{"formula": "one Ru atom in Pd(111) (substitutional site, top surface layer)", "xc": "rev-vdW-DF2", "remark": "magnetic, but relaxed without spin", "height of Ru above the clean surface's top atoms [Å]": -0.20, "displacement of Ru from the lattice site [Å]": 0.20, "distance from Ru to the nearest Pd [Å]": 2.61, "Bader charge of Ru [e]": 0.29, "largest displacement of a host atom [Å]": 0.05}
{"formula": "Ru-doped Ir(100) (one substitutional dopant, site 1.8 Å below the surface)", "xc": "rev-vdW-DF2", "remark": "the real surface reconstructs, unlike this one", "height of Ru above the clean surface's top atoms [Å]": -1.81, "displacement of Ru from the lattice site [Å]": 0.01, "distance from Ru to the nearest Ir [Å]": 2.64, "Bader charge of Ru [e]": 0.38, "largest displacement of a host atom [Å]": 0.01}
{"formula": "Ru in place of one N atom 0.8 Å below the N-terminated ε-TaN(10-11) surface", "case": "Ru shifts off the site during geometry optimization", "xc": "rev-vdW-DF2", "height of Ru above the clean surface's top atoms [Å]": 0.21, "displacement of Ru from the lattice site [Å]": 1.11, "distance from Ru to the nearest N [Å]": 2.28, "distance from Ru to the nearest Ta [Å]": 2.49, "Bader charge of Ru [e]": -0.84, "largest displacement of a host atom [Å]": 0.15}
{"formula": "Ru in place of one Si atom 0.6 Å below the Si-terminated hexagonal MoSi2(10-11) surface", "xc": "rev-vdW-DF2", "height of Ru above the clean surface's top atoms [Å]": -0.38, "displacement of Ru from the lattice site [Å]": 0.22, "distance from Ru to the nearest Si [Å]": 2.44, "distance from Ru to the nearest Mo [Å]": 2.69, "Bader charge of Ru [e]": -0.43, "largest displacement of a host atom [Å]": 0.17}
{"formula": "Ru in place of one Ti atom 1.3 Å below the Al-terminated γ-TiAl(110) surface", "case": "indices of the four-atom cell", "xc": "rev-vdW-DF2", "height of Ru above the clean surface's top atoms [Å]": -1.45, "displacement of Ru from the lattice site [Å]": 0.14, "distance from Ru to the nearest Ti [Å]": 2.63, "distance from Ru to the nearest Al [Å]": 2.70, "Bader charge of Ru [e]": -2.31, "largest displacement of a host atom [Å]": 0.16}
{"formula": "Si-terminated ZrSi2(021) slab with Ru substituted at one Si site 5.6 Å below the surface", "case": "axes c < a < b, Ru relaxes off the site", "xc": "rev-vdW-DF2", "height of Ru above the clean surface's top atoms [Å]": -6.29, "displacement of Ru from the lattice site [Å]": 1.93, "distance from Ru to the nearest Si [Å]": 2.31, "Bader charge of Ru [e]": -1.51, "largest displacement of a host atom [Å]": 0.42}
{"formula": "Ru substituting for one Rh atom 0.7 Å beneath the stepped Rh(211) surface", "xc": "rev-vdW-DF2", "height of Ru above the clean surface's top atoms [Å]": -0.78, "displacement of Ru from the lattice site [Å]": 0.07, "distance from Ru to the nearest Rh [Å]": 2.59, "Bader charge of Ru [e]": 0.20, "largest displacement of a host atom [Å]": 0.03}
{"formula": "Si-terminated PtSi(011) slab with Ru substituted at one Si site 5.1 Å below the surface", "case": "cell edges b₀ < a₀ < c₀, Ru sits off the site in the optimized structure", "xc": "rev-vdW-DF2", "height of Ru above the clean surface's top atoms [Å]": -3.12, "displacement of Ru from the lattice site [Å]": 1.94, "distance from Ru to the nearest Si [Å]": 2.30, "distance from Ru to the nearest Pt [Å]": 2.54, "Bader charge of Ru [e]": -0.57, "largest displacement of a host atom [Å]": 0.38}
{"formula": "substitutional Ru at the Co site 4.1 Å below the Al/Co-terminated CoAl(110) surface", "xc": "rev-vdW-DF2", "height of Ru above the clean surface's top atoms [Å]": -4.12, "displacement of Ru from the lattice site [Å]": 0.02, "distance from Ru to the nearest Al [Å]": 2.49, "distance from Ru to the nearest Co [Å]": 2.86, "Bader charge of Ru [e]": -2.69, "largest displacement of a host atom [Å]": 0.06}
{"formula": "one ruthenium atom incorporated in delta-phase Ni2Si at the nickel lattice site 4.4 Å below the (100) surface terminated by nickel", "case": "indices refer to a cell with b < a < c", "xc": "rev-vdW-DF2", "height of Ru above the clean surface's top atoms [Å]": -4.33, "displacement of Ru from the lattice site [Å]": 0.08, "distance from Ru to the nearest Si [Å]": 2.39, "distance from Ru to the nearest Ni [Å]": 2.62, "Bader charge of Ru [e]": -0.54, "largest displacement of a host atom [Å]": 0.17}
{"formula": "Si/Ti-terminated (131) surface of C54-type TiSi2 containing one Ru-on-Ti point defect 4.6 Å deep", "case": "crystal axes a, b, c in order of increasing length", "xc": "rev-vdW-DF2", "height of Ru above the clean surface's top atoms [Å]": -4.61, "displacement of Ru from the lattice site [Å]": 0.02, "distance from Ru to the nearest Si [Å]": 2.53, "Bader charge of Ru [e]": -0.67, "largest displacement of a host atom [Å]": 0.12}
{"formula": "Ru substituting for one Mo atom 2.3 Å beneath the stepped Mo(321) surface", "xc": "rev-vdW-DF2", "height of Ru above the clean surface's top atoms [Å]": -2.34, "displacement of Ru from the lattice site [Å]": 0.02, "distance from Ru to the nearest Mo [Å]": 2.51, "Bader charge of Ru [e]": -0.64, "largest displacement of a host atom [Å]": 0.05}